First-principles data

Compound; Symmetry; Case; Functional; Result
(101)-oriented tetragonal Fe4Nb4TaP4 surface; I4/m; -; DFT (r2SCAN); surface formation energy 2.4 J/m^2
monoclinic MgSiO5C; C2; -; r2SCAN+rVV10; ΔEf -2.5 eV per atom
monoclinic NbIn3S6; P21/m; -; r2SCAN+rVV10; "density 4.68 g/cm³; E_compound − E_competing phases 12 meV/atom; crystal binding energy relative to isolated atoms 4.22 eV per atom"
Rb2KZrSeClF4; Imm2; -; DFT (r2SCAN); atomic volume 26 Å3/atom
Cu2SiS3; Cmc21; (010) surface; DFT (r2SCAN); surface formation energy 0.4 J/m^2
trigonal Ca2BaP2; P-3m1; -; r2SCAN+rVV10; net magnetization 0.0 Bohr magnetons per atom
tetragonal CuTiSr; P4/nmm; -; DFT (r2SCAN); "maximum local moment m_max 1.09 μ_B; volume magnetization μ0M 0.00 T; magnitude of the spin polarisation of the Fermi-level density of states 0.00 %; ferromagnetic stabilization energy relative to the lowest competing magnetic order -30 meV per magnetic atom"
orthorhombic BeY2O4; Fddd; -; hybrid DFT (HSE06); calculated Eg 5.1 eV